Calculated properties

- Sr2BiNbO6 in I4/m, at 7.5 GPa: mBJ hole mass (harmonic mean over directions) 0.432 m_e
- CsP2BiSe6 in P2_1: PBE+D3(BJ) (remark: doubtful) hole mass (harmonic mean over directions) 2.826 m_e
- Ca2TiSnO6 in P4/mmm: DFT-PBEsol (remark: doubtful) hole mass (harmonic mean over directions) 1.146 m_e
- K2PdC2 in P-3m1: PBEsol+SOC (remark: doubtful) hole mass (harmonic mean over directions) 0.737 m_e
- Al5P2As3 in Imm2: rSCAN hole mass (harmonic mean over directions) 0.406 m_e
- Ga2AsCl in Pmn2_1, +2% equibiaxial strain in (001): DFT-PBEsol hole mass (harmonic mean over directions) 0.413 m_e, energy relative to the unstrained cell 2.182 meV/atom, mean in-plane stress, positive in tension 0.762 GPa
- Hf2PtNiGe2 in P-4m2: r2SCAN+rVV10 hole mass (harmonic mean over directions) 0.399 m_e
- Cd5S2SeTe2 in I-4m2: DFT-PBE hole mass (harmonic mean over directions) 0.162 m_e, shear modulus (Hill average) 14.96 GPa, Young's modulus (Hill average) 40.29 GPa, elastic constant C11 69.65 GPa, elastic constant C12 25.64 GPa
- ordered Na0.5Li0.5CrF4 in Immm, +0.8% equibiaxial strain in (100): DFT-PBEsol (remark: doubtful) hole mass (harmonic mean over directions) 6.075 m_e
- 4H-silicon carbide, [0001] axis strained uniaxially by +1%: GFN1-xTB (tight binding) hole mass (harmonic mean over directions) 1.013 m_e, energy relative to the unstrained cell 1.478 meV/atom, uniaxial stress, positive in tension 4.195 GPa [lab value: unstrained SiC (4H, P63mc): hole mass = 1 m_e (300 K)]
- LiBaBi in P-6m2: rSCAN hole mass (harmonic mean over directions) 0.138 m_e
- LaLuTa2O8 in P2, on the lattice of YLuTa2O8: DFT-PBEsol hole mass (harmonic mean over directions) 2.134 m_e
- ordered In0.5Al0.5N in Cm, [010] axis strained uniaxially by +1.2%: PBE+D3 hole mass (harmonic mean over directions) 0.464 m_e
- Mg2InVO6 in Cc: DFT-PBE (remark: doubtful) hole mass (harmonic mean over directions) 2.942 m_e
- Ti2PbSnO6 in R-3: rSCAN (remark: doubtful) hole mass (harmonic mean over directions) 1.917 m_e
- Sr2F3Cl in R3m: DFT-PBE (remark: doubtful) hole mass (harmonic mean over directions) 2.724 m_e